Simulation summary

Task: estimate the ωB97M-V/C-PCM//B3LYP-D4 result for the aqueous-phase reaction SiF3-Si(SiH3)2GeH3 + F⁻ (Si–Si cleavage, SiGe cluster model) (3 further explicit waters, etchant at 1 mol/L, an alternative to the lowest path found, associative path) (remark: this method missed its lab check; rough, as a constrained structure stands in for a saddle).
Answer: activation free energy at 25 °C (largest rise from the reactants or any earlier minimum) 44.8 kJ/mol

Q: What does r2SCAN+rVV10 with PBEsol's Born charges and ε∞ give for rock-salt CaO with 1 Zn for Ca in 16 formula units (stress-free, space group I4mm, pseudocubic axes a ≤ b ≤ c, single domain at 0 K and fixed strain) (remark: not checked against measurements; functionals give different space groups)?
A: The relative permittivity εr in the c direction from the D–E chord between ±1 MV/cm is 25.5, the induced polarization at 1 MV/cm in the stiffer direction along the c axis is 1.82 μC/cm², the energy-storage density W at E = 1 MV/cm (E ∥ c, stiffer polarity) is 0.87 J/cm³, the field-induced polarisation along c at 1 MV/cm, softer sense is 2.52 μC/cm² and the energy storage density at 1 MV/cm in the softer direction along the c axis is 0.89 J/cm³.